DFT results

We ran LDA on a neutral O interstitial defect (O_{i}) in SnGe6STe6 in Cm, no. 8 (42-atom supercell, referenced to the pure elements) (remark: doubtful: it includes the strain energy of another functional's geometry) and found that its formation energy is -1.29 eV.

When a neutral Se-on-Br antisite (Se_{Br}) in AuSe6Br2 in P-1, no. 2 (27-atom supercell, referenced to the pure elements) is calculated with rVV10, the formation energy is 0.96 eV.

When a neutral V vacancy in MgVCo2 in P4/mmm (32-atom cell, from the pure elements) is calculated with GGA-PBEsol, the formation energy is 2.62 eV.

We ran r²SCAN on a neutral Sc vacancy (site 1 of 3) in Sc2ZrCo3 in P-3m1 (36-atom cell, from the pure elements) and found that its formation energy is 4.20 eV.

We ran GGA-PBEsol on a neutral vacant Hg site (Va_{Hg}) (site 2 of 4) in Hg4ZnSe2Te3 in Cm, no. 8 (30-atom supercell, referenced to the pure elements) and found that its formation energy is 1.06 eV.

When a neutral vacant Y site (Va_{Y}) in Ca3Y in P4/nmm, no. 129 (supercell of 32 atoms, under calcium-rich conditions) is calculated with r²SCAN, the formation energy is 2.04 eV.

We ran AM05 on a neutral Al vacancy (site 3 of 3) in InGa3Al3Sb7 in P1 (28-atom cell, from the pure elements) (remark: doubtful: it includes the strain energy of another functional's geometry) and found that its formation energy is 2.13 eV.

We ran GGA-PBEsol on a neutral Cu-on-Al antisite in Zr3PdCu2Al3 in P31m (27-atom cell, from the pure elements) and found that its formation energy is 1.23 eV.

We ran AM05 on a neutral Zr vacancy in Zr2NiAl8 in P4/mmm (33-atom cell, from the pure elements) (remark: doubtful: it includes the strain energy of another functional's geometry) and found that its formation energy is 2.15 eV.

When a neutral vacant Bi site (Va_{Bi}) in BaCuBiAs in P4/nmm, no. 129 (32-atom supercell, referenced to the pure elements) is calculated with GGA-PBEsol (remark: doubtful), the formation energy is 0.63 eV.

We ran GGA-PBEsol on a neutral Cu interstitial defect (Cu_{i}) in chromium diarsenide in Pnn2, no. 34 (supercell of 36 atoms, under arsenic-rich conditions) and found that its formation energy is 1.15 eV.

When a neutral vacant Hf site (Va_{Hf}) in half-Heusler HfRhAs (24-atom supercell, referenced to the pure elements) is calculated with LDA (remark: doubtful: it includes the strain energy of another functional's geometry), the formation energy is 4.85 eV.

When a neutral H interstitial defect (H_{i}) in Zn2PBr in I-42d, no. 122 (32-atom supercell, referenced to the pure elements) is calculated with r2SCAN+D3(BJ) (remark: doubtful: it includes the strain energy of another functional's geometry), the formation energy is 1.76 eV.

When a neutral Hf-on-Ni antisite (Hf_{Ni}) in HfNi2As2 in P-3m1, no. 164 (30-atom supercell, referenced to the pure elements) is calculated with OFR2 (remark: doubtful: it includes the strain energy of another functional's geometry), the formation energy is -0.13 eV.

When a neutral vacant P site (Va_{P}) in RbNaCuP in P2_1/m, no. 11 (32-atom supercell, referenced to the pure elements) is calculated with r²SCAN, the formation energy is 3.68 eV.

When a neutral vacant Al site (Va_{Al}) (next to 2 As and 2 Sb) in In3Al2AsSb4 in Imm2, no. 44 (30-atom supercell, referenced to the pure elements) is calculated with LDA (remark: doubtful: it includes the strain energy of another functional's geometry), the formation energy is 3.07 eV.